Calculated properties

Task: estimate the PBE result for Hf3CN2 (C2/m).
Answer: density of states within about 0.4 eV of the Fermi level 0.252 states/eV per atom and energy relative to the C2/m order with 44% unlike pairs -5.109 meV/atom

Q: What does PET-OMat-S (machine-learned potential) give for Hf4TiB5 (Immm) (remark: without LO-TO splitting)?
A: The highest zone-center phonon frequency is 563 cm⁻¹.

Task: estimate the PBE result for a two-dimensional crystal of gallium sulfide GaS (+2.4% in-plane biaxial strain).
Answer: lowest optical phonon at the zone centre (negative if imaginary) 68.13 cm⁻¹

Task: estimate the PW91 result for TiNbO4 (I-4m2).
Answer: density of states within about 0.2 eV of the Fermi level 0.588 states/eV per atom, spin polarisation near the Fermi level 71.79 % and largest spin moment on one atom 0.406 μB

Q: What does PBE give for Ba₄Zn₂AsPBi₂ (Cm)?
A: The mean electron effective mass is 0.45 electron masses.

Task: estimate the LAK result for the tin lead silicide Sn₃PbSi (R3m).
Answer: density of states within about 0.2 eV of the Fermi level 0.116 states/eV per atom

Q: What does r2SCAN give for the indium copper oxide In₃Cu₅O₄ (Cm) (at 2.5 GPa)?
A: The longest distance from Cu to its first shell of neighbours is 1.874 Å and the change in volume is -3.165 %.

Task: estimate the MACE-MPA-0 (machine-learned potential) result for a two-dimensional crystal of manganese bromide MnBr₂ (+1% in-plane biaxial strain).
Answer: energy relative to the unstrained cell 1.206 meV/atom and mean in-plane stress, positive in tension 0.430 N/m